First-principles data

Calculations on Ag₂GaLaS₄ [I-4] with MS-B86bl yield a formation energy of -0.80 eV/atom.
Calculations on W2V3C5 [P-6m2] with DFT (LDA) yield a formation energy of -0.17 eV/atom.
With DFT-PBEsol, we obtain for KLaO₂ [R3m] a formation energy of -2.68 eV/atom.
Calculations on ordered HfSi₀.₇₅Ge₀.₂₅ [Pm] with PET-OMat-S (machine-learned potential) yield a formation energy of -0.76 eV/atom.
With PET-OMat-S (machine-learned potential), we obtain for CsLiSe₂Zn [I-4m2] a formation energy of -1.10 eV/atom.
Calculations on ordered Ta₀.₅Nb₀.₅N [Pmm2] with r²SCAN+SOC yield a formation energy of -1.33 eV/atom.
With DFT-r2SCAN, we obtain for AuAsS [Pnma] a formation energy of 0.01 eV/atom.
Calculations on Ba2AuO2Br [R-3m] with DFT-r2SCAN yield a formation energy of -2.27 eV/atom.
With DFT-r2SCAN, we obtain for La₇Se₁₂Y [C2] a formation energy of -2.26 eV/atom.
Calculations on BiS₂SeY [P2/m] with PET-OMAD-S+D3(BJ) (machine-learned potential) yield a formation energy of -1.24 eV/atom.
With DFT-r2SCAN, we obtain for Fe₂NiPt₅ [I4/mmm] a formation energy of -0.29 eV/atom.
Calculations on AuLaSb₂Zn [P3m1] with r²SCAN+D3(BJ)-ATM yield a formation energy of -0.68 eV/atom.